Computed values

According to r2SCAN, Ru3SnB (Pm-3m) has an E_f of -0.1 eV/atom.
According to r2SCAN, Ti₂WC₂N (No. 164) has a volume of 10 Å^3/atom.
At the r2SCAN, for the best-conducting or the mean polarisation level, MgAg6Sn (Fm-3m) shows a lowest plasmon energy (best-conducting or mean polarization) of 8.71 eV.
At the r2SCAN+rVV10 level, NbRhSb (F-43m) shows a magnetic moment per atom of 0.3 μ_B/atom.
According to r2SCAN, LuPt₂Ga₂ (No. 139) has a ρ_calc of 12.99 g cm⁻³, an energy above the lowest-energy combination of other phases of 89 meV per atom, an atomisation energy per atom of 5.23 eV/atom and a density of states at the Fermi energy of 0.49 per eV per atom.
At the r2SCAN level, Sc₇Zr₃Si₆ (No. 189) shows a magnetic moment per atom of 0.0 μ_B/atom.
At the r2SCAN level, K₂UTiO₆ (No. 12) shows a ρ_calc of 5.55 g cm⁻³ and an atomisation energy per atom of 5.89 eV/atom.
At the r2SCAN level, YAu₅ (No. 216) (nonmagnetic calculation) shows a volume of 19 Å^3/atom.
According to r2SCAN+rVV10, InTe (C2/m) has a magnetic moment per atom of 0.0 μ_B/atom.
According to r2SCAN, BaPo(BO3)2 (R-3) has a ρ_calc of 5.38 g cm⁻³, an energy above the lowest-energy combination of other phases of 15 meV per atom and an atomisation energy per atom of 5.70 eV/atom.
According to HSE06, PbAcO2Cl (Cmcm) has a calculated band gap of 4.0 eV.
At the r2SCAN level, tin tungstate (No. 9) shows an energy above the lowest-energy combination of other phases of 32 meV per atom.
According to r2SCAN+rVV10, TlAgSnTe₂ (No. 12) has a volume of 29 Å^3/atom.
According to HSE06, zinc phosphorus trisulfide (No. 12) has a calculated band gap of 3.1 eV. In the lab, it shows an optical gap of 3.4 eV.
According to r2SCAN, Hf₂NiRh₄Pt (No. 123) has a volume of 15 Å^3/atom.
According to r2SCAN+rVV10, from the optical spectrum, Zr₄Si₃Sb₅ (No. 115) has a Drude plasma frequency of 3.83 eV.